{"compound": "surface-bound CHOH on aluminum-terminated RuAl(100)", "method": "rev-vdW-DF2", "shortest C-Al distance (adsorbate C, surface Al) [Å]": 1.95, "shortest C-Ru distance (adsorbate C, surface Ru) [Å]": 2.33, "shortest O-Al distance (adsorbate O, surface Al) [Å]": 1.91, "adsorbate C–H bond length [Å]": 1.11, "adsorbate C–O bond length [Å]": 1.58, "adsorbate O–H bond length [Å]": 0.98}
{"compound": "an O vacancy with added N near the interface of amorphous SiO2 on amorphous InGaZnO4 (model 2)", "system": "2.3 Å into the amorphous InGaZnO4 from interface 1", "method": "TASK", "remark": "one site in one model; a metastable level in HSE06; the glass itself may hold the carrier; the same calculation in HSE06 missed its lab check", "(0/-1) charge transition level above the VBM of amorphous InGaZnO4 [eV]": 0.89}
{"compound": "CH3CH2NHCH3 adsorbate on Ru(10-15)", "method": "optB88-vdW//rev-vdW-DF2", "remark": "the same calculation in rev-vdW-DF2 missed its lab check", "adsorption energy (negative values indicate binding) [eV]": -1.78, "formation energy w.r.t. CH4(g) + NH3(g) + H2(g) [eV]": 0.65}
{"compound": "amorphous Al2O3 with 7.2×10¹⁴ OH/cm²", "system": "reaction BuNH2* → BuNH2 at a full inhibitor layer of butylamine (bound by BuNH2 + OH* → C4H10N* + H2O; 3.6 per nm²), 1.11 nm² surface unit cell", "method": "rev-vdW-DF2//r2SCAN+rVV10", "remark": "r2SCAN+rVV10 missed its lab check on layers' densities and losses; one patch of a glass that a learned potential made; other bonds change too; the slab has a lower form", "reaction energy ΔE, products fully separated [eV]": 0.90}
{"compound": "reaction cod* + O* → cyclo[CCH2CH2CHCHCH2CH2CH]* + OH* on Rh(211)", "system": "cod: 1,5-cyclooctadiene", "method": "r2SCAN+rVV10//rev-vdW-DF2", "remark": "the same calculation in rev-vdW-DF2 missed its lab check; the slab's lower magnetic state isn't used", "barrier height from the separately adsorbed reactants [eV]": 1.17}
{"compound": "low-density non-crystalline InGaZnO4 (mass density 5.24 g/cm³)", "system": "Zn atom (bonded to 3 O; to 4 O without the defect; 2.53 Å from the defect) at an O vacancy (charge +2; the missing O was bonded to 1 In and 3 Zn; nearest metals In at 2.2 Å, Zn at 2.3 Å, Zn at 2.4 Å, Zn at 2.5 Å and Ga at 3.6 Å)", "method": "r²SCAN", "remark": "such values missed their lab check; a learned potential made the glass; includes a lasting rearrangement of the glass", "C_Q(⁶⁷Zn) [MHz]": 50.3, "electric-field-gradient (EFG) asymmetry η": 0.18}
{"compound": "dipolar dissociation (DD) channel e⁻ + TeI3 → I⁻ + [TeI2]⁺ + e⁻ (gas phase)", "method": "B2GP-PLYP-D3(BJ)//ωB97X-D3(BJ)", "remark": "not checked against measurements", "thermochemical threshold E_th(0 K) [eV]": 5.85}
{"compound": "(21-31) twin in hexagonal close-packed hafnium", "method": "r²SCAN", "remark": "may depend on the cell's size; the boundary is a wide layer", "nearest-neighbor Hf-Hf distance [Å]": 2.79}